Computed values

hydroxylated m-HfO₂(001) surface at a bridging OH coverage of 7.6 nm⁻², band of the O-H stretch of weakly hydrogen-bonded OH bonded to two Hf (the higher in wavenumber of 2 such; one mode per cell) at the reacting site after the step O-H* + (O)2HfCl2* → (O)3HfCl* + HCl (earlier: HfCl4 binds at O-H and loses Cl as HCl, then the grafted group loses Cl as HCl to another O-H; one surface proton had also moved), cell area 1.1 nm² by rev-vdW-DF2 (remark: such values missed their lab check in r2SCAN+rVV10; the product may have lower forms) → harmonic frequency 3593 cm-1
hydroxylated α-cristobalite SiO₂(101) (single silanols, 4.9 OH/nm²), band of the O-H stretch of hydrogen-bonded OH bonded to Si (the higher in wavenumber of 2 such; one mode per cell) at the reacting site after the step O-HfCl3* + HCOOH → O-HfCl2(O2CH)* + HCl (earlier: HfCl4 binds at O-H and loses Cl as HCl), cell area 1.6 nm² by r2SCAN+rVV10 (remark: such values missed their lab check in r2SCAN+rVV10; the product may have lower forms) → harmonic frequency 3693 cm-1, harmonic wavenumber after deuteration (H → D) 2690 cm-1